## hexagonal CmCd3P3 (space group P6_3/mmc)
DFT (r2SCAN) results
calculated band gap: 0.76 eV

## cubic samarium tin oxide Sm2Sn2O7 (space group Fd-3m)
hybrid DFT (HSE06) results
remark: 4f levels left out
calculated band gap: 4.51 eV

## rhombohedral cesium copper zinc fluoride Cs2Cu3ZnF12 (space group R-3m)
hybrid DFT (HSE06) results
calculated band gap: 0.00 eV

## monoclinic Mg3FeSi2O8 (space group P2_1/c)
hybrid DFT (HSE06) results
calculated band gap: 3.98 eV

## triclinic ordered KAsSe1.5S0.5 (space group P1)
hybrid DFT (HSE06) results
calculated band gap: 2.11 eV

## hexagonal erbium nickel arsenide Er2Ni12As7 (space group P-6)
DFT (r2SCAN) results
remark: 4f levels left out
calculated band gap: 0.00 eV

## Hf2MoPd (space group Fm-3m)
DFT (r2SCAN) results
calculated band gap: 0.00 eV

## monoclinic thallium nickel cobalt fluoride Tl2NiCo3F12 (space group C2/m)
hybrid DFT (HSE06) results
calculated band gap: 1.64 eV

## hexagonal magnesium tantalum sulfide MgTa3S6 (space group P6_322)
DFT (r2SCAN) results
calculated band gap: 0.00 eV

## Pb2HgO2F2 (space group C2/m)
hybrid DFT (HSE06) results
calculated band gap: 3.61 eV

## rhombohedral lithium scandium oxide Li8ScO6 (space group R-3)
hybrid DFT (HSE06) results
calculated band gap: 0.00 eV

## Ba2PdGa (space group R3m)
r2SCAN+rVV10 results
calculated band gap: 0.00 eV

## tetragonal intermetallic Ca2AgBi (space group P4/mmm)
hybrid DFT (HSE06) results
calculated band gap: 0.00 eV

## tetragonal intermetallic La2Pt4CuSn3 (space group P-4m2)
DFT (r2SCAN) results
calculated band gap: 0.00 eV

## cubic iron germanide Fe3Ge (space group Fm-3m)
DFT (r2SCAN) results
calculated band gap: 0.00 eV

## TiPtAu (space group P4/nmm)
DFT (r2SCAN) results
calculated band gap: 0.00 eV

## tetragonal strontium manganese cobalt arsenide SrMnCoAs2 (space group I-4m2)
hybrid DFT (HSE06) results
calculated band gap: 0.18 eV

## monoclinic B3AsO6 (space group C2)
GW (G0W0@r2SCAN) results
calculated band gap: 7.56 eV

## tetragonal thallium copper cadmium chloride Tl2CuCdCl6 (space group I4/m)
r2SCAN+U+rVV10 results
calculated band gap: 1.12 eV

## orthorhombic ordered Mg0.25Cd0.75Te (space group Amm2)
hybrid DFT (HSE06) results
calculated band gap: 1.92 eV

## orthorhombic Fr4AtBr3 (space group Cmmm)
hybrid DFT (HSE06) results
calculated band gap: 4.17 eV

## Ti2FeNiPd2Al2 (space group P-4m2)
DFT (r2SCAN) results
calculated band gap: 0.00 eV

## cubic cesium potassium antimonide CsK2Sb (space group Fm-3m)
GW (G0W0@r2SCAN) results
calculated band gap: 2.23 eV
measured: band gap = 1.0 eV

## monoclinic Ge(BF4)2 (space group C2)
hybrid DFT (HSE06) results
calculated band gap: 7.29 eV